- IGZO (space group P2/m), vacancy-lithium pair (VO–LiZn), ordered cation arrangement, O site bonded to 3 In and 1 Zn at 2.12 Å on average, net magnetization 1 μB (q = 0), 0 μB (q = -1): HISS (remark: one charge is never the lowest (negative U); this method missed its lab check) (-/0) acceptor level above the valence band 3.53 eV, (-/0) acceptor level below the conduction band 0.51 eV